Q: What does PBEsol give for InScSe₂ (R3m)?
A: The elastic constant C33 is 99.45 GPa, the elastic constant C44 is 24.05 GPa, the Poisson's ratio (Hill average) is 0.262, the longitudinal speed of sound in a polycrystal is 3.845 km/s, the transverse speed of sound in a polycrystal is 2.183 km/s and the elastic Debye temperature is 249.7 K.

Q: What does LDA give for InO₂Y (P6₃/mmc)?
A: The elastic constant C33 is 280.4 GPa, the elastic constant C44 is 25.12 GPa, the Poisson's ratio (Hill average) is 0.352, the longitudinal speed of sound in a polycrystal is 5.348 km/s, the transverse speed of sound in a polycrystal is 2.556 km/s and the elastic Debye temperature is 338.2 K.

Q: What does PBEsol give for Hf2Ti3VN6 (P-3m1)?
A: The elastic constant C33 is 483.2 GPa, the elastic constant C44 is 218.7 GPa, the Poisson's ratio (Hill average) is 0.247, the longitudinal speed of sound in a polycrystal is 7.693 km/s, the transverse speed of sound in a polycrystal is 4.459 km/s and the elastic Debye temperature is 686.7 K.

Task: estimate the PBEsol result for V₄W (R3̄m).
Answer: elastic constant C33 280.0 GPa, elastic constant C44 69.56 GPa, Poisson's ratio (Hill average) 0.388, longitudinal speed of sound in a polycrystal 5.515 km/s, transverse speed of sound in a polycrystal 2.364 km/s and elastic Debye temperature 334.1 K

Q: What does PBEsol give for Cs₅CuSb₂ (R3̄m)?
A: The elastic constant C33 is 36.25 GPa, the elastic constant C44 is 3.03 GPa, the Poisson's ratio (Hill average) is 0.343, the longitudinal speed of sound in a polycrystal is 2.109 km/s, the transverse speed of sound in a polycrystal is 1.030 km/s and the elastic Debye temperature is 98.86 K.

Task: estimate the PBEsol result for BeCs₂P₂Rb₂ (R3̄m).
Answer: elastic constant C33 36.42 GPa, elastic constant C44 3.99 GPa, Poisson's ratio (Hill average) 0.322, longitudinal speed of sound in a polycrystal 2.766 km/s, transverse speed of sound in a polycrystal 1.419 km/s and elastic Debye temperature 141.9 K

Q: What does PBEsol0 give for Se₅SnSr₄ (R3̄m)?
A: The elastic constant C33 is 78.73 GPa, the elastic constant C44 is 40.75 GPa, the Poisson's ratio (Hill average) is 0.245, the longitudinal speed of sound in a polycrystal is 4.271 km/s, the transverse speed of sound in a polycrystal is 2.483 km/s and the elastic Debye temperature is 266.1 K.

Q: What does PBEsol give for Sc2ZrAg3 (P4/mmm)?
A: The elastic constant C33 is 122.3 GPa, the elastic constant C44 is 46.22 GPa, the Drude plasma energy (mean over directions) is 4.373 eV, the Drude plasma energy (in the basal plane) is 4.596 eV, the Drude plasma energy (along c) is 3.890 eV and the resistivity times mean free path, ρλ (mean over directions) is 10.19 10⁻¹⁶ Ω m².

Task: estimate the PBEsol result for GeTiW (P6̄2m).
Answer: elastic constant C33 263.6 GPa, elastic constant C44 84.67 GPa, Poisson's ratio (Hill average) 0.337, longitudinal speed of sound in a polycrystal 5.202 km/s, transverse speed of sound in a polycrystal 2.582 km/s and elastic Debye temperature 346.6 K

Task: estimate the PBEsol result for Ag₂Au₄La (I4/mmm).
Answer: elastic constant C33 197.6 GPa, elastic constant C44 20.70 GPa, Poisson's ratio (Hill average) 0.390, longitudinal speed of sound in a polycrystal 3.358 km/s, transverse speed of sound in a polycrystal 1.428 km/s and elastic Debye temperature 178.6 K

Q: What does rVV10 give for S₃Sn₂TaTe₃ (P3m1)?
A: The elastic constant C33 is 42.90 GPa, the elastic constant C44 is 8.97 GPa and the Poisson's ratio (Hill average) is 0.327.

Task: estimate the PBEsol result for InLiS₂ (P3̄m1).
Answer: elastic constant C33 89.73 GPa, elastic constant C44 16.18 GPa, Poisson's ratio (Hill average) 0.282, longitudinal speed of sound in a polycrystal 4.616 km/s, transverse speed of sound in a polycrystal 2.543 km/s and elastic Debye temperature 319.4 K

Q: What does PBEsol give for Al₃LaPd₂ (P6/mmm)?
A: The elastic constant C33 is 215.3 GPa, the elastic constant C44 is 59.71 GPa, the Poisson's ratio (Hill average) is 0.285, the longitudinal speed of sound in a polycrystal is 5.409 km/s, the transverse speed of sound in a polycrystal is 2.965 km/s and the elastic Debye temperature is 374.1 K.

Task: estimate the HSE06 result for AgBa₂NPt (P4/mmm).
Answer: elastic constant C33 233.6 GPa, elastic constant C44 21.01 GPa, Poisson's ratio (Hill average) 0.285, longitudinal speed of sound in a polycrystal 3.563 km/s, transverse speed of sound in a polycrystal 1.953 km/s and elastic Debye temperature 219.1 K

Task: estimate the PBEsol result for Al₂CaCu₂Sc (P3̄m1).
Answer: elastic constant C33 95.45 GPa, elastic constant C44 32.39 GPa, Drude plasma energy (mean over directions) 4.350 eV, Drude plasma energy (in the basal plane) 4.552 eV, Drude plasma energy (along c) 3.916 eV and resistivity times mean free path, ρλ (mean over directions) 15.02 10⁻¹⁶ Ω m²

Q: What does PBEsol give for CaMgSi (P4/nmm)?
A: The elastic constant C33 is 92.77 GPa, the elastic constant C44 is 37.35 GPa, the Poisson's ratio (Hill average) is 0.209, the longitudinal speed of sound in a polycrystal is 6.677 km/s, the transverse speed of sound in a polycrystal is 4.050 km/s and the elastic Debye temperature is 469.9 K.

Task: estimate the PBEsol result for ordered Ta₀.₅Nb₀.₅Mo₂ (P3̄m1).
Answer: elastic constant C33 345.5 GPa, elastic constant C44 120.4 GPa, Drude plasma energy (mean over directions) 7.800 eV, Drude plasma energy (in the basal plane) 7.785 eV, Drude plasma energy (along c) 7.830 eV and resistivity times mean free path, ρλ (mean over directions) 7.128 10⁻¹⁶ Ω m²

Task: estimate the PBEsol result for MgZr6Al (P4/mmm).
Answer: elastic constant C33 140.8 GPa, elastic constant C44 68.30 GPa, Poisson's ratio (Hill average) 0.270, longitudinal speed of sound in a polycrystal 5.264 km/s, transverse speed of sound in a polycrystal 2.957 km/s and elastic Debye temperature 355.4 K

Task: estimate the PBEsol result for AuCNiY₂ (P4/mmm).
Answer: elastic constant C33 298.4 GPa, elastic constant C44 40.64 GPa, Drude plasma energy (mean over directions) 4.543 eV, Drude plasma energy (in the basal plane) 3.966 eV, Drude plasma energy (along c) 5.520 eV and resistivity times mean free path, ρλ (mean over directions) 11.49 10⁻¹⁶ Ω m²

Task: estimate the r²SCAN result for Sr2Au3Ge (R-3m).
Answer: elastic constant C33 101.7 GPa, elastic constant C44 22.50 GPa, Poisson's ratio (Hill average) 0.346, longitudinal speed of sound in a polycrystal 3.180 km/s, transverse speed of sound in a polycrystal 1.543 km/s and elastic Debye temperature 182.4 K

Q: What does PBEsol give for AlTi₃Zn₂ (P4/mmm)?
A: The elastic constant C33 is 159.6 GPa, the elastic constant C44 is 111.8 GPa and the Poisson's ratio (Hill average) is 0.312.

Task: estimate the PBEsol result for GaRhSr (P4/nmm).
Answer: elastic constant C33 40.87 GPa, elastic constant C44 23.48 GPa, Poisson's ratio (Hill average) 0.218, longitudinal speed of sound in a polycrystal 3.569 km/s, transverse speed of sound in a polycrystal 2.143 km/s and elastic Debye temperature 247.4 K

Task: estimate the r²SCAN result for Ca₂CdO₃ (P3̄m1).
Answer: elastic constant C33 208.9 GPa, elastic constant C44 62.36 GPa, Poisson's ratio (Hill average) 0.277, longitudinal speed of sound in a polycrystal 6.623 km/s, transverse speed of sound in a polycrystal 3.681 km/s and elastic Debye temperature 511.2 K

Task: estimate the PBEsol result for Cd₃N₄W (I4̄2m).
Answer: elastic constant C33 163.6 GPa, elastic constant C44 48.01 GPa, Poisson's ratio (Hill average) 0.363, longitudinal speed of sound in a polycrystal 4.775 km/s, transverse speed of sound in a polycrystal 2.216 km/s and elastic Debye temperature 301.4 K

Q: What does PBEsol give for AsCu₃Te₄ (I4̄2m)?
A: The elastic constant C33 is 76.56 GPa, the elastic constant C44 is 26.61 GPa, the Poisson's ratio (Hill average) is 0.353, the longitudinal speed of sound in a polycrystal is 3.734 km/s, the transverse speed of sound in a polycrystal is 1.779 km/s and the elastic Debye temperature is 201.5 K.

Task: estimate the PBEsol result for PtRhRu₄ (P6̄m2).
Answer: elastic constant C33 593.7 GPa, elastic constant C44 112.8 GPa, Drude plasma energy (mean over directions) 7.101 eV, Drude plasma energy (in the basal plane) 7.550 eV, Drude plasma energy (along c) 6.105 eV and resistivity times mean free path, ρλ (mean over directions) 5.321 10⁻¹⁶ Ω m²

Q: What does Hartree-Fock give for ordered Rb₀.₅K₂.₅P (P3m1)?
A: The elastic constant C33 is 30.18 GPa, the elastic constant C44 is 5.26 GPa, the Poisson's ratio (Hill average) is 0.298, the longitudinal speed of sound in a polycrystal is 3.587 km/s, the transverse speed of sound in a polycrystal is 1.925 km/s and the elastic Debye temperature is 187.6 K.

Q: What does PBEsol give for Pb₃Si₂Sn₃ (P3m1)?
A: The elastic constant C33 is 80.98 GPa, the elastic constant C44 is 15.00 GPa, the Poisson's ratio (Hill average) is 0.318, the longitudinal speed of sound in a polycrystal is 3.142 km/s, the transverse speed of sound in a polycrystal is 1.622 km/s and the elastic Debye temperature is 168.9 K.

Task: estimate the PBEsol result for Ge₈Pb₃Si₅ (R3m).
Answer: elastic constant C33 111.5 GPa, elastic constant C44 27.01 GPa, Poisson's ratio (Hill average) 0.280, longitudinal speed of sound in a polycrystal 4.178 km/s, transverse speed of sound in a polycrystal 2.310 km/s and elastic Debye temperature 262.8 K

Task: estimate the PBEsol result for CNNb₄P₂ (P3̄m1).
Answer: elastic constant C33 389.2 GPa, elastic constant C44 185.5 GPa, Poisson's ratio (Hill average) 0.272, longitudinal speed of sound in a polycrystal 7.569 km/s, transverse speed of sound in a polycrystal 4.237 km/s and elastic Debye temperature 593.8 K

Task: estimate the PBEsol result for BiC₂Lu₄Sn (P6̄m2).
Answer: elastic constant C33 180.5 GPa, elastic constant C44 52.27 GPa, Poisson's ratio (Hill average) 0.227, longitudinal speed of sound in a polycrystal 3.999 km/s, transverse speed of sound in a polycrystal 2.377 km/s and elastic Debye temperature 288.0 K

Q: What does PBEsol give for CaRu2GeP (I4mm)?
A: The elastic constant C33 is 168.8 GPa, the elastic constant C44 is 64.48 GPa, the Drude plasma energy (mean over directions) is 3.895 eV, the Drude plasma energy (in the basal plane) is 3.675 eV, the Drude plasma energy (along c) is 4.300 eV and the resistivity times mean free path, ρλ (mean over directions) is 14.72 10⁻¹⁶ Ω m².